[r2SCAN ΔSCF] non-crystalline In–Ga–Zn oxide with [In]:[Ga]:[Zn] = 2:1:1, In atom (with a share of the trapped electrons; neighbours O at 2.10, 2.14, 2.23 and 2.36 Å; nearest metal In at 2.86 Å; 3.39 Å from the defect) at interstitial H (charge -1; as a hydroxyl; nearest metals Zn at 2.6 Å, Ga at 2.7 Å, In at 2.7 Å, In at 2.7 Å and Zn at 3.1 Å) (remark: not checked against measurements; a learned potential made the glass; it may ionize in a larger cell; metals trap two of the electrons, and in HSE06 such forms are almost never as stable as charge +1; without the cell's charged background, about 0.2 eV higher per unit of positive charge): EB(In 3d) − ⟨EB(In 3d, defect-free film)⟩ = -0.74 eV
[HSE06 ΔSCF on r2SCAN geometries] amorphous InZnO_x (In/Zn = 5/1), In atom (neighbours O at 2.02, 2.05, 2.11, 2.22 and 2.23 Å; nearest metal In at 3.26 Å; 2.85 Å from the defect) at interstitial H (charge +1; as a hydroxyl; nearest metals In at 2.6 Å, In at 2.8 Å, In at 2.9 Å, In at 2.9 Å and In at 3.1 Å) (remark: not checked against measurements; a learned potential made the glass; without the cell's charged background, about 0.2 eV higher per unit of positive charge): EB(In 3d) − ⟨EB(In 3d, defect-free film)⟩ = 0.32 eV
[r2SCAN ΔSCF] amorphous InZnO_x (In/Zn = 2/1), In atom (neighbours O at 2.05, 2.07, 2.09, 2.18 and 2.24 Å; nearest metal Zn at 2.90 Å; 2.28 Å from the defect) at an O vacancy (charge +2; the missing O was bonded to 4 In; nearest metals In at 2.1 Å, In at 2.3 Å, In at 2.5 Å, In at 2.6 Å and In at 3.3 Å) (remark: not checked against measurements; a learned potential made the glass; without the cell's charged background, about 0.2 eV higher per unit of positive charge): EB(In 3d) − ⟨EB(In 3d, defect-free film)⟩ = -0.07 eV
[r2SCAN ΔSCF on HSE06 geometries] amorphous In2O3 with an amorphous HfO2 overlayer, In atom (bonded to 5 O at 2.08 to 2.19 Å; 2.7 Å from the defect's centre; 3.5 Å into the amorphous In2O3 from the interface) at interstitial H (charge +1; 2.1 Å into the amorphous In2O3 from the interface) in a stack (remark: atoms' shifts narrowly missed their lab check; one small model of the interface): In 3d core-level shift with respect to the mean binding energy in the interior of a-In2O3 without the defect = 0.33 eV
[LAK ΔSCF on r2SCAN geometries] amorphous In-Ga oxide (In:Ga = 3:1), In atom (neighbours O at 2.11, 2.13, 2.20, 2.30 and 2.38 Å; H at 1.81 Å; nearest metal In at 3.22 Å; 1.81 Å from the defect) at an O vacancy holding two H (charge 0; as two H on metals; the missing O was bonded to 4 In; nearest metals In at 2.2 Å, In at 2.2 Å, In at 2.2 Å, In at 2.4 Å and In at 3.7 Å) (remark: not checked against measurements; a learned potential made the glass): EB(In 3d) − ⟨EB(In 3d, defect-free film)⟩ = 0.08 eV
[r2SCAN ΔSCF] amorphous In2O3, metal with a share of the trapped electrons at interstitial H (charge -1; with two electrons trapped on metals) (remark: not checked against measurements; a learned potential made the glass; without the cell's charged background, about 0.2 eV higher per unit of positive charge; most sites may ionize in a larger cell; some sites aren't minima in HSE06; most sites include a lasting rearrangement of the glass; most sites are probably less stable than at charge +1): In 3d binding energy minus its mean value in the defect-free film (averaged over 63 In sites) = -0.28 eV, ΔEB(In 3d) relative to the In average in the defect-free film (minimum of 63 In sites) = -0.79 eV, In 3d BE shift vs. the defect-free film's In mean (highest of 63 sites occupied by In) = 0.19 eV, mean In 3d core-level binding-energy shift over the 10 sites bonded to 3 O (relative to the In mean in the defect-free film) = -0.17 eV, mean In 3d core-level binding-energy shift over the 41 sites bonded to 4 O (relative to the In mean in the defect-free film) = -0.29 eV, mean In 3d core-level binding-energy shift over the 12 sites bonded to 5 O (relative to the In mean in the defect-free film) = -0.32 eV
[LAK ΔSCF on r2SCAN geometries] non-crystalline In–Ga–Zn oxide with [In]:[Ga]:[Zn] = 10:1:1, In atom (neighbours O at 2.10, 2.18, 2.21, 2.25 and 2.43 Å; H at 1.83 Å; nearest metal Zn at 3.14 Å; 1.83 Å from the defect) at an O vacancy holding two H (charge 0; as two H on metals; the missing O was bonded to 2 Ga and 1 Zn; nearest metals Ga at 1.6 Å, Ga at 2.1 Å, Zn at 2.1 Å, Ga at 3.2 Å and In at 3.5 Å) (remark: not checked against measurements; a learned potential made the glass; includes a lasting rearrangement of the glass): EB(In 3d) − ⟨EB(In 3d, defect-free film)⟩ = -0.26 eV
[r2SCAN ΔSCF] non-crystalline In–Ga–Zn oxide with [In]:[Ga]:[Zn] = 3:1:2, In atom (with a share of the trapped electrons; neighbours O at 2.23, 2.25, 2.28 and 2.30 Å; nearest metal Zn at 3.10 Å; 1.66 Å from the defect) at an O vacancy with one H 3.3 Å away (charge -1; as H on metal; the missing O was bonded to 3 In and 1 Zn; the metals nearest to the vacant site are In at 1.7 Å, In at 2.1 Å, In at 2.5 Å, In at 2.7 Å and Zn at 3.7 Å) (remark: not checked against measurements; a learned potential made the glass; it may ionize in a larger cell; metals trap two of the electrons, and in HSE06 such forms are almost never as stable as charge +1; without the cell's charged background, about 0.2 eV higher per unit of positive charge): EB(In 3d) − ⟨EB(In 3d, defect-free film)⟩ = -0.45 eV
[LAK ΔSCF on r2SCAN geometries] amorphous InZnO_x (In/Zn = 1/1), In atom (neighbours O at 2.13, 2.14, 2.15, 2.15, 2.27 and 2.51 Å; nearest metal In at 3.24 Å; 2.68 Å from the defect) at interstitial H (charge +1; as a hydroxyl; nearest metals In at 2.6 Å, In at 2.7 Å, In at 2.7 Å, In at 2.8 Å and In at 2.9 Å) (remark: not checked against measurements; a learned potential made the glass; without the cell's charged background, about 0.2 eV higher per unit of positive charge): EB(In 3d) − ⟨EB(In 3d, defect-free film)⟩ = 0.49 eV
[r2SCAN ΔSCF] indium phosphide, H_{i}–P_{In}, charge +1, atom: In with 4 P at 2.54 to 2.65 Å, 4.1 Å from the defect (remark: such values missed their lab check, which had only other elements; one k-point can split like atoms by about 0.3 eV): ΔEB(In 3d) relative to the perfect crystal = 0.35 eV, In 3d initial-state CLS vs. defect-free bulk = 0.36 eV, core-hole screening component of the indium 3d XPS chemical shift vs. the defect-free crystal = -0.01 eV
[r2SCAN ΔSCF] amorphous In-Ga-Zn oxide (In:Ga:Zn = 1:3:2), In atom (with a share of the trapped electrons; neighbours O at 2.09, 2.18, 2.38 and 2.40 Å; nearest metal Zn at 2.88 Å; 1.54 Å from the defect) at an O vacancy (charge 0; the missing O was bonded to 1 In, 1 Ga and 2 Zn; nearest metals In at 1.5 Å, Zn at 1.8 Å, Ga at 2.0 Å, Zn at 2.5 Å and Ga at 3.6 Å) (remark: not checked against measurements; a learned potential made the glass): EB(In 3d) − ⟨EB(In 3d, defect-free film)⟩ = -0.67 eV
[r2SCAN ΔSCF] non-crystalline In–Ga–Zn oxide with [In]:[Ga]:[Zn] = 1:2:1, In atom (with a share of the trapped electrons; neighbours O at 2.12 and 2.40 Å; nearest metal Zn at 3.06 Å; 2.96 Å from the defect) at interstitial H (charge -1; as a hydroxyl; nearest metals Ga at 2.4 Å, Zn at 2.6 Å, In at 3.0 Å, Ga at 3.1 Å and Ga at 3.5 Å) (remark: not checked against measurements; a learned potential made the glass; it may ionize in a larger cell; metals trap two of the electrons, and in HSE06 such forms are almost never as stable as charge +1; without the cell's charged background, about 0.2 eV higher per unit of positive charge): EB(In 3d) − ⟨EB(In 3d, defect-free film)⟩ = -0.70 eV
[HSE06 ΔSCF on r2SCAN geometries] non-crystalline In–Ga–Zn oxide with [In]:[Ga]:[Zn] = 4:1:1, In atom (neighbours O at 2.12, 2.13, 2.15, 2.16 and 2.19 Å; H at 1.94 Å; nearest metal In at 2.98 Å; 1.94 Å from the defect) at an O vacancy holding one H (charge +1; as H on metal; the missing O was bonded to 4 In; nearest metals In at 2.1 Å, In at 2.3 Å, In at 2.5 Å, In at 2.6 Å and Ga at 3.3 Å) (remark: not checked against measurements; a learned potential made the glass; without the cell's charged background, about 0.2 eV higher per unit of positive charge): EB(In 3d) − ⟨EB(In 3d, defect-free film)⟩ = 0.19 eV
[LAK ΔSCF on r2SCAN geometries] amorphous InZnO_x (In/Zn = 1/5), In atom (with a share of the trapped electrons; neighbours O at 2.15, 2.25 and 2.48 Å; nearest metal Zn at 2.71 Å; 2.31 Å from the defect) at an O vacancy holding one H (charge -1; as H on metal; the missing O was bonded to 2 In and 2 Zn; nearest metals Zn at 1.8 Å, Zn at 2.0 Å, In at 2.3 Å, In at 2.7 Å and Zn at 3.4 Å) (remark: not checked against measurements; a learned potential made the glass; it may ionize in a larger cell; metals trap two of the electrons, and in HSE06 such forms are almost never as stable as charge +1; without the cell's charged background, about 0.2 eV higher per unit of positive charge): EB(In 3d) − ⟨EB(In 3d, defect-free film)⟩ = -0.78 eV
[LAK ΔSCF on r2SCAN geometries] non-crystalline In–Ga–Zn oxide with [In]:[Ga]:[Zn] = 2:1:3, In atom (neighbours O at 2.09, 2.14, 2.18, 2.19, 2.20 and 2.39 Å; nearest metal Zn at 2.95 Å), non-defective cell, melt-quench realization 5 (remark: not checked against measurements; a learned potential made the glass): EB(In 3d) − ⟨EB(In 3d, defect-free film)⟩ = -0.03 eV
[r2SCAN ΔSCF on HSE06 geometries] amorphous InGaZnO4 with an amorphous Al2O3 overlayer, In atom (bonded to 5 O at 2.08 to 2.26 Å; 5.6 Å from the defect's centre; 1.1 Å into the amorphous InGaZnO4 from the interface) at an O vacancy with added H (charge +3; 0.4 Å into the amorphous InGaZnO4 from the interface) in a stack (remark: atoms' shifts narrowly missed their lab check; one small model of the interface; includes a wider rearrangement of the stack; an unsure alignment; atoms move off their sites; the passivant doesn't stay bonded at the defect): defect-induced shift in the In 3d binding energy of the same atom = 0.73 eV
[HSE06 ΔSCF on r2SCAN geometries] amorphous In-Ga oxide (In:Ga = 2:1), In atom (neighbours O at 2.12, 2.18, 2.19, 2.24 and 2.37 Å; H at 1.79 Å; nearest metal In at 3.20 Å; 1.79 Å from the defect) at an O vacancy holding one H (charge -1; as H on metal; the missing O was bonded to 2 In and 1 Ga; nearest metals Ga at 1.6 Å, In at 1.9 Å, In at 2.4 Å, In at 3.1 Å and Ga at 3.1 Å) (remark: not checked against measurements; a learned potential made the glass; metals trap two of the electrons, and in HSE06 such forms are almost never as stable as charge +1; without the cell's charged background, about 0.2 eV higher per unit of positive charge): EB(In 3d) − ⟨EB(In 3d, defect-free film)⟩ = -0.08 eV
[r2SCAN ΔSCF] non-crystalline In–Ga–Zn oxide with [In]:[Ga]:[Zn] = 3:1:1, In atom (neighbours O at 2.06, 2.07, 2.29, 2.40 and 2.49 Å; H at 1.83 Å; nearest metal Ga at 2.99 Å; 1.83 Å from the defect) at interstitial H (charge -1; as H on metal; nearest metals In at 1.8 Å, In at 2.3 Å, In at 2.7 Å, In at 3.0 Å and Ga at 3.2 Å) (remark: not checked against measurements; a learned potential made the glass; usually not the lowest form at this charge; without the cell's charged background, about 0.2 eV higher per unit of positive charge): EB(In 3d) − ⟨EB(In 3d, defect-free film)⟩ = -0.16 eV
[r2SCAN ΔSCF] amorphous In-Ga oxide (In:Ga = 1:5), In atom (with a share of the trapped electrons; neighbours O at 2.10, 2.12, 2.15 and 2.24 Å; nearest metal Ga at 2.62 Å; 5.06 Å from the defect) at interstitial H (charge -1; as a hydroxyl; nearest metals In at 2.5 Å, Ga at 2.6 Å, Ga at 2.6 Å, In at 3.0 Å and Ga at 3.2 Å) (remark: not checked against measurements; a learned potential made the glass; metals trap two of the electrons, and in HSE06 such forms are almost never as stable as charge +1; without the cell's charged background, about 0.2 eV higher per unit of positive charge): EB(In 3d) − ⟨EB(In 3d, defect-free film)⟩ = -0.61 eV
[LAK ΔSCF on r2SCAN geometries] amorphous In-Ga-Zn oxide (In:Ga:Zn = 2:3:1), In atom (neighbours O at 2.12, 2.14, 2.15, 2.19, 2.29 and 2.45 Å; nearest metal Ga at 3.16 Å; 2.88 Å from the defect) at interstitial H (charge +1; as a hydroxyl; nearest metals Ga at 2.5 Å, Zn at 2.6 Å, Zn at 2.8 Å, In at 2.9 Å and In at 2.9 Å) (remark: not checked against measurements; a learned potential made the glass; without the cell's charged background, about 0.2 eV higher per unit of positive charge): EB(In 3d) − ⟨EB(In 3d, defect-free film)⟩ = 0.31 eV
[HSE06 ΔSCF on r2SCAN geometries] amorphous InGaO_x (In/Ga = 1/2), In atom (neighbours O at 2.07, 2.08, 2.09, 2.10 and 2.59 Å; nearest metal Ga at 3.14 Å; 2.73 Å from the defect) at interstitial H (charge +1; as a hydroxyl; nearest metals Ga at 2.3 Å, Ga at 2.7 Å, In at 2.7 Å, Ga at 2.8 Å and Ga at 2.9 Å) (remark: not checked against measurements; a learned potential made the glass; includes a lasting rearrangement of the glass; without the cell's charged background, about 0.2 eV higher per unit of positive charge): EB(In 3d) − ⟨EB(In 3d, defect-free film)⟩ = 0.27 eV